{"compound": "clean In2O3(111) surface of the bixbyite phase", "system": "ligand transfer O* + TaF5 → O-TaF4* + F*, which hands F to a top In atom (originally bonded to 5 O), surface unit cell of 1.78 nm²", "method": "r2SCAN+rVV10", "remark": "the ligand ends on another atom", "F···In distance in the product between the atoms meant to bond [Å]": 3.60, "d(Ta–O) of the new bond in the product [Å]": 2.03}